Relaxed structures from a DFT study of the aqueous equilibrium [Cr(C2H8NO)(OH)(H2O)4]³⁺ ⇌ [Cr(C2H6NO)(H2O)4]²⁺ + H2O + H⁺; ligand, in any protonation state: ethanolamine

They can include metastable forms and fragments. Learned potentials proposed many of the starting structures.

A dissolved species (2 C, 1 Cr, 16 H, 1 N and 6 O atoms, charge +2, quartet), relaxed in B3LYP-D4 in a continuum of water:
26
pbc="F F F"
Cr 0.099 -0.313 -1.046
N -0.3 -0.362 2.584
C -1.02 0.921 2.334
C -0.475 1.649 1.111
O -0.8 1.026 -0.102
H -0.733 -0.89 3.351
H 0.678 -0.191 2.849
H -2.082 0.677 2.193
H -0.916 1.548 3.231
H -0.918 2.662 1.124
H 0.619 1.783 1.227
O -0.262 -1.657 0.246
O 1.058 -1.672 -2.332
O 0.499 1.09 -2.543
O -1.613 -0.788 -2.084
O 1.947 0.038 -0.265
H 1.892 -2.051 -2.009
H 0.53 2.019 -2.258
H 2.264 0.957 -0.299
H -0.29 -0.978 1.706
H -2.291 -1.238 -1.552
H 0.292 -2.447 0.148
H 1.277 0.946 -3.108
H 0.522 -2.423 -2.637
H -2.061 -0.043 -2.519
H 2.084 -0.262 0.65

A dissolved species (2 C, 1 Cr, 16 H, 1 N and 6 O atoms, charge +2, quartet), relaxed in B3LYP-D4 in a continuum of water:
26
pbc="F F F"
Cr -0.742 -0.301 -1.041
N 1.403 1.733 1.254
C 1.117 0.709 2.296
C 0.954 -0.68 1.71
O -0.256 -0.826 0.943
H 2.306 1.556 0.796
H 1.454 2.672 1.667
H 0.205 1.017 2.825
H 1.952 0.701 3.011
H 0.934 -1.411 2.531
H 1.781 -0.93 1.035
O -0.501 1.528 -0.606
O 1.245 -0.537 -1.49
O -1.017 -2.346 -1.334
O -2.661 -0.236 -0.318
O -1.239 -0.066 -2.83
H -1.032 -0.8 1.528
H -0.423 2.12 -1.369
H 0.646 1.738 0.489
H 1.428 -1.023 -2.312
H 1.744 0.296 -1.555
H -1.009 -2.65 -2.258
H -0.435 -2.948 -0.842
H -3.301 -0.811 -0.771
H -3.055 0.654 -0.308
H -1.5 0.842 -3.048

A dissolved species (2 C, 1 Cr, 14 H, 1 N and 5 O atoms, charge +2, quartet), relaxed in B3LYP-D4 in a continuum of water:
23
pbc="F F F"
Cr -0.316 -0.43 -0.221
N 1.183 0.163 1.062
C 1.153 1.652 1.093
C 0.825 2.104 -0.323
O -0.275 1.34 -0.797
H 2.082 -0.17 0.698
H 1.088 -0.228 2.004
H 2.109 2.061 1.456
H 0.353 1.952 1.784
H 1.706 1.957 -0.979
H 0.573 3.178 -0.338
O 1.068 -0.965 -1.605
O -1.691 -0.016 1.209
O -0.247 -2.388 0.476
O -1.811 -1.001 -1.515
H 1.117 -0.416 -2.406
H 1.086 -1.893 -1.896
H -2.341 -0.704 1.436
H -2.183 0.817 1.104
H -0.224 -2.526 1.438
H -0.927 -2.993 0.133
H -2.695 -0.631 -1.349
H -1.634 -0.862 -2.462

A dissolved species (2 C, 1 Cr, 14 H, 1 N and 5 O atoms, charge +2, quartet), relaxed in B3LYP-D4 in a continuum of water:
23
pbc="F F F"
Cr 0.206 -0.726 0.062
N 0.29 0.604 -1.517
C -0.608 1.76 -1.264
C -0.479 2.164 0.188
O -0.659 0.941 0.951
H 1.259 0.92 -1.625
H 0.038 0.141 -2.395
H -0.359 2.607 -1.919
H -1.637 1.44 -1.48
H -1.254 2.888 0.474
H 0.517 2.578 0.409
O -0.013 -1.792 1.801
O 2.012 -0.071 0.715
O 0.988 -2.087 -0.934
O -1.655 -1.277 -0.515
H -0.516 1.089 1.901
H 0.797 -2.131 2.22
H -0.644 -2.533 1.787
H 2.738 -0.718 0.685
H 2.053 0.362 1.585
H 1.103 -2.914 -0.439
H -1.778 -2.211 -0.755
H -2.398 -1.031 0.063

A dissolved species with 12 outer waters (2 C, 1 Cr, 38 H, 1 N and 17 O atoms, charge +2, quartet), relaxed in B3LYP-D4 in a continuum of water:
59
pbc="F F F"
Cr 0.906 0.16 0.459
N 2.275 0.901 1.81
C 2.072 2.37 1.858
C 1.822 2.837 0.433
O 0.871 1.97 -0.176
H 3.221 0.681 1.486
H 2.17 0.49 2.753
H 2.936 2.88 2.311
H 1.188 2.562 2.483
H 2.77 2.817 -0.14
H 1.447 3.874 0.425
O 2.381 -0.266 -0.85
O -0.551 0.507 1.806
O 1.156 -1.75 1.162
O -0.502 -0.471 -0.869
H 2.333 0.322 -1.65
H 2.464 -1.21 -1.173
H -1.125 -0.262 2.054
H -1.182 1.245 1.578
H 0.849 -1.985 2.082
H 0.815 -2.445 0.561
H -1.454 -0.242 -0.673
H -0.362 -0.26 -1.842
O 0.245 -2.284 3.6
H 0.327 -3.184 3.953
H -0.71 -2.144 3.404
O -2.393 2.296 1.075
H -2.056 2.804 0.285
H -2.844 2.926 1.657
O -1.264 3.25 -1.147
H -1.678 2.698 -1.843
H -0.446 2.757 -0.865
O -0.267 -2.733 -3.895
H -1.039 -3.182 -4.272
H -0.234 -3.026 -2.96
O -0.332 -0.021 -3.463
H -1.216 0.407 -3.523
H -0.415 -0.959 -3.759
O 1.816 -0.19 4.527
H 1.206 -0.925 4.295
H 1.27 0.439 5.022
O -3.065 0.195 -0.515
H -3.703 -0.468 -0.211
H -3.051 0.91 0.165
O -2.164 -1.548 2.562
H -2.956 -1.293 3.061
H -2.483 -2.113 1.839
O 1.809 1.577 -2.726
H 1.378 1.903 -1.899
H 1.097 1.057 -3.158
O -0.098 -3.169 -1.024
H -0.469 -2.258 -0.965
H -0.791 -3.779 -0.729
O 2.578 -2.789 -1.667
H 1.663 -3.107 -1.513
H 2.712 -2.857 -2.625
O -2.599 1.434 -2.941
H -3.365 1.7 -3.471
H -2.962 0.954 -2.162

A dissolved species with 12 outer waters (2 C, 1 Cr, 38 H, 1 N and 17 O atoms, charge +2, quartet), relaxed in B3LYP-D4 in a continuum of water:
59
pbc="F F F"
Cr -0.416 0.563 -0.572
N -0.69 1.974 -2.068
C -1.315 3.192 -1.492
C -0.686 3.455 -0.139
O -0.754 2.217 0.594
H 0.22 2.199 -2.48
H -1.267 1.597 -2.824
H -1.184 4.06 -2.155
H -2.389 2.996 -1.379
H -1.235 4.237 0.406
H 0.368 3.76 -0.243
O -0.25 -0.713 1.01
O 1.534 1.074 -0.521
O -0.113 -0.793 -1.889
O -2.401 0.287 -0.527
H -0.261 2.291 1.481
H 0.661 -1.054 1.254
H -0.829 -1.521 0.899
H 2.097 0.567 -1.156
H 2.002 1.104 0.366
H -0.029 -1.701 -1.533
H -2.784 -0.576 -0.837
H -2.846 0.511 0.343
O -1.76 -2.881 0.613
H -2.199 -3.344 1.342
H -2.453 -2.682 -0.061
O 2.673 1.045 1.853
H 2.655 0.064 1.944
H 3.613 1.335 1.939
O 0.262 -3.562 -1.086
H -0.023 -4.224 -1.732
H -0.454 -3.516 -0.411
O 5.245 1.97 2.064
H 5.842 1.608 1.389
H 5.672 1.754 2.908
O -3.369 -2.055 -1.432
H -4.33 -2.115 -1.541
H -2.981 -1.937 -2.341
O -3.569 0.802 1.8
H -2.853 0.659 2.465
H -3.814 1.735 1.887
O 2.156 -1.611 1.672
H 2.501 -2.052 0.843
H 2.177 -2.282 2.371
O 2.857 -2.738 -0.651
H 2.898 -2.005 -1.303
H 1.975 -3.142 -0.817
O 0.479 2.319 2.865
H -0.069 1.634 3.304
H 1.323 1.864 2.627
O -2.024 -1.35 -3.643
H -1.671 -2.022 -4.246
H -1.258 -1.098 -3.047
O -1.353 0.278 3.366
H -1.407 -0.392 4.064
H -0.926 -0.166 2.597
O 2.484 -0.586 -2.403
H 2.776 -0.335 -3.292
H 1.492 -0.701 -2.439

A dissolved species with 12 outer waters (2 C, 1 Cr, 40 H, 1 N and 18 O atoms, charge +2, quartet), relaxed in B3LYP-D4 in a continuum of water:
62
pbc="F F F"
Cr 0.284 0.166 -1.174
N -0.233 0.981 2.314
C -0.927 2.194 1.8
C -0.402 2.629 0.438
O -0.729 1.732 -0.608
H -0.709 0.6 3.143
H 0.743 1.177 2.562
H -1.996 1.955 1.746
H -0.784 3.002 2.53
H -0.866 3.607 0.221
H 0.687 2.791 0.494
O -0.35 -0.843 0.322
O 1.306 -1.448 -1.894
O 1.058 1.228 -2.824
O -1.218 -0.419 -2.397
O 1.902 0.709 -0.116
H 2.101 -1.727 -1.357
H 0.502 2.027 -3.033
H 2.713 0.901 -0.656
H -0.236 0.206 1.589
H -1.789 -1.171 -2.089
H 0.15 -1.657 0.481
H 1.07 0.687 -3.632
H 0.737 -2.266 -1.971
H -1.84 0.268 -2.77
H 2.15 0.107 0.644
O 2.521 -0.956 1.849
H 1.777 -1.37 2.351
H 3.178 -0.645 2.516
O -2.978 1.398 -3.298
H -3.364 1.462 -2.395
H -2.366 2.162 -3.342
O 3.342 -2.303 -0.388
H 3.136 -1.876 0.48
H 4.207 -1.948 -0.646
O -2.003 -1.034 3.469
H -2.483 -1.064 2.606
H -2.619 -1.387 4.128
O -0.252 -3.626 -2.054
H -0.001 -4.292 -1.395
H -1.157 -3.336 -1.798
O -2.712 -2.488 -1.495
H -3.535 -2.701 -1.959
H -2.969 -2.108 -0.617
O -2.91 -1.091 0.849
H -3.266 -0.249 0.489
H -1.929 -1.015 0.65
O 3.757 1.429 -1.912
H 4.302 0.718 -2.285
H 2.976 1.481 -2.498
O -0.815 3.119 -2.866
H -0.87 2.726 -1.948
H -0.668 4.07 -2.754
O 0.527 -2.182 3.297
H 0.432 -3.111 3.038
H -0.395 -1.834 3.345
O -3.39 1.315 -0.545
H -2.403 1.476 -0.548
H -3.771 2.076 -0.081
O 4.419 -0.033 3.607
H 4.061 0.523 4.318
H 4.896 -0.741 4.07
